Calculated properties

rutile VO₂ (001), 4.2 Å thick
functional: r2SCAN meta-GGA
net magnetic moment μ: 0.11 μB/atom

Fe₂Sb₃ (R3̄c)
functional: DFT (PBEsol)
net magnetic moment μ: 0.18 μB/atom

CuRuBr6 (C2/m), sheet, 2 layers
functional: HSE06+D3(BJ)
net magnetic moment μ: 0.38 μB/atom

FePd₂Ni₅ (C2/m)
functional: HSE06 hybrid DFT
net magnetic moment μ: 0.99 μB/atom